| Formula | Space group | System | Method | Remark | Result |
|---|---|---|---|---|---|
| Ti₃CN₂ | #164 | - | revPBE | - | density of states within about 0.4 eV of the Fermi energy 0.374 states/eV per atom |
| baddeleyite-type HfO₂ | - | neutral O monovacancy (4-fold site), Hf-rich case, periodic cell with 24 atoms | DFT (PBEsol) | - | energy of formation 1.0 eV |
| Cd4S2TeSe | Pm | - | DFT (PBEsol) | - | average bond length from Cd to its 4 closest atoms 2.629 angstrom |
| Pt₈Ge₃Si₅ | #8 | As dopant on a Si site (next to 6 Pt and 2 Si), with 6.67% arsenic | DFT (PBEsol) | - | density of states within about 0.4 eV of the Fermi energy 0.266 states/eV per atom |
| Ta₂AsP | #44 | - | SevenNet-l3i5 (machine-learned potential) | without LO-TO splitting | highest phonon wavenumber at q = 0 (without LO–TO splitting) 338 1/cm |
| In₄Ga₂P₃As₃ | #8 | - | PET-OMat-S+D3(BJ) (machine-learned potential) | - | elastic Debye temperature θD 280.3 K |
| ZrTiO₄ (100) | #4 | thickness t = 9.9 Å | DFT (PBEsol) | - | electron affinity (EA) 4.7 eV |
| NaAuF₄ | #140 | neutral F monovacancy, supercell size: 24 atoms | DFT (PBE) | - | largest local spin magnetic moment μ_spin 0.519 Bohr magnetons |